| Compound | Method | Remark | log₁₀ kub (s⁻¹), upper bound at T = 300 °C and p(N2) = 100 Pa |
|---|---|---|---|
| the gas-phase reaction CF2CCHC(CF2)OH → CF2CCC(CF2)OH + H | a collision-limit estimate on ωB97M(2)//PBE0-D3(BJ) with Lindemann falloff | not checked against measurements | -17.0 |
| gas-phase reaction CHCCHCHCHO → CHCHCCH + HCO | a collision-limit estimate on ωB97M-V//PBE0-D3(BJ) with Lindemann falloff | not checked against measurements | -18.1 |